{"formula": "Ba3Cr2O8", "sg": "R-3m", "xc": "DFT-r2SCAN", "net magnetic moment [μB per atom]": 0.2}
{"formula": "FeI2", "case": "free-standing 2D crystal, +0.5% in-plane biaxial strain", "xc": "DFT-PBE", "remark": "not the ground state", "net magnetic moment [μB per atom]": 1.3}
{"formula": "AsMn2SbO6", "sg": "R3m", "case": "+1.5% equibiaxial strain in (0001)", "xc": "DFT-PBE", "net magnetic moment [μB per atom]": 0.8}
{"formula": "spinel Fe2GeO4", "xc": "optB88-vdW", "net magnetic moment [μB per atom]": 1.1}